DFT results

PBEsol ΔSCF on r2SCAN geometries gives C on O's site in rutile SnO2 (P42/mnm) (charge +4, atom: Sn with 5 O at 1.99 to 2.36 Å and 1 C at 2.35 Å, 2.1 Å from the defect) (remark: such values missed their lab check, which had only other elements; metastable, as the same atoms form a lower defect; a lower, rearranged state exists) a binding-energy shift of the Sn 3d photoemission peak from its position in the defect-free material of 1.41 eV.